{"formula": "the aqueous conversion of [Fe(C2O4)2(H2O)2]²⁻ (octahedral, quintet, ligand bound by 4 carboxyl O) to [Fe(C2O4)2(H2O)3]²⁻ (octahedral, quintet, ligand bound by 3 carboxyl O)", "case": "balanced by liquid water; ligand, in any protonation state: oxalate", "xc": "LC-ωPBE-D3(BJ)/SMD//B3LYP-D4 with no outer waters", "remark": "not checked against measurements", "standard Gibbs energy change at 25 °C [kJ/mol]": 36.1}
{"formula": "Mo3Si", "sg": "Pm-3n", "case": "vacancy-assisted tin migration, substitutional on the Mo site, paired with V_Mo", "xc": "PBEsol on r2SCAN geometries", "remark": "the same calculation in r2SCAN missed its lab check; an upper bound", "activation energy of diffusion at a fixed vacancy concentration [eV]": 1.88}
{"formula": "a-GaZnO (Ga:Zn = 2:1)", "case": "Zn atom (bonded to 4 O at 1.92 to 2.01 Å), pristine structure from quench run 8", "xc": "DFT-r2SCAN", "remark": "such values missed their lab check; a learned potential made the glass", "quadrupole coupling C_Q of ⁶⁷Zn [MHz]": 20.3, "field-gradient asymmetry η": 0.22}
{"formula": "solid Gd(C12H22NO2)3 (C12H22NO2 has SMILES CCC(C=C([O-])C(C)(C)C)=NCCOC)", "case": "molecular crystal, space group P-1, Z = 2 in the primitive cell, hypothetical structure based on the Nd analogue", "xc": "r2SCAN+rVV10//rev-vdW-DF2", "remark": "the same calculation in rev-vdW-DF2 missed its lab check on differences between like compounds", "sublimation enthalpy at 298 K [kJ/mol]": 191.3}
{"formula": "the aqueous cleavage of the B-O bond of BF2-OSi(OH)3 (a cluster model of borosilicate glass) by H3PO4", "case": "3 further explicit waters, etchant at 1 mol/L, associative path", "xc": "ωB97M-V/SMD//B3LYP-D4", "remark": "this method missed its lab check", "Gibbs energy of the intermediate relative to the separated reactants (adduct, 25 °C) [kJ/mol]": -32.9}
{"formula": "Ga_Zr in a-ZrB2", "case": "average over sites", "xc": "RPBE on r2SCAN geometries", "remark": "not checked against measurements; a learned potential made the glass; some hops differ from the host atom's; sites were chosen for an easy hop of the host's atom", "binding energy to a neighbouring Zr vacancy (positive if they attract) [eV]": 0.21}
{"formula": "adsorbed F atom on PtSi(011) with Si termination", "case": "b<a<c axes, F at 1.3 atoms per nm², energetically preferred site", "xc": "BEEF-vdW on rescaled rev-vdW-DF2 geometries", "remark": "the same calculation in rev-vdW-DF2 missed its lab check on pure metals", "adsorption energy (F taken from gaseous HF minus ½ H2, negative if exothermic) [eV]": -1.82}
{"formula": "Si-O scission by HF(aq) in Si(OH)3-OSn(OH)3 (Sn silicate cluster)", "case": "3 additional explicit water molecules, 1 M etchant, associative mechanism", "xc": "ωB97M-V/SMD//B3LYP-D4", "remark": "this method missed its lab check; includes the metal's uptake of water; the metal may hold too few waters; forms with a further bridge, which can be much lower, were left out", "Gibbs energy of the first transition state relative to the separated reactants (Si-F forms, 25 °C) [kJ/mol]": -9.9, "Gibbs energy of the first intermediate relative to the separated reactants (adduct, 25 °C) [kJ/mol]": -17.0, "Gibbs energy of the second transition state relative to the separated reactants (2 H transfers, 25 °C) [kJ/mol]": 3.6, "Gibbs energy of the second intermediate relative to the separated reactants (adduct, 25 °C) [kJ/mol]": -39.1, "Gibbs energy of the third transition state relative to the separated reactants (Si-O breaks, 25 °C) [kJ/mol]": -21.4}